r2SCAN and r2SCAN+rVV10 gives AgAlSiTe4 (I-4) a refractive indices for light polarised (across c) of 2.947 and a refractive indices for light polarised (along c) of 2.949.

r2SCAN predicts that BiPdSbO₆ (P312, trigonal) has a refractive indices for light polarised (across c) of 2.669 and a refractive indices for light polarised (along c) of 2.528.

In the lab, Al2O3 (hexagonal-rhombohedral, R-3c) shows a refractive index of 1.76 (ceramic, along c). In the lab, Al2O3 (sapphire, R-3c) shows a refractive index of 1.76 (single crystal, at 1000 nm, in the basal plane). r2SCAN gives κ-Al₂O₃ a refractive indices for light polarised (along a) of 1.744, a refractive indices for light polarised (along b) of 1.740 and a refractive indices for light polarised (along c) of 1.734.

When SiO2 (quartz, P3121) is measured, the refractive index is 1.46 (single crystal, at 4300 nm, in the basal plane) and the refractive index is 1.54 (single crystal, at 1000 nm, along c). r2SCAN gives SiO₂ (I-42d, tetragonal) a refractive indices for light polarised (across c) of 1.465 and a refractive indices for light polarised (along c) of 1.468.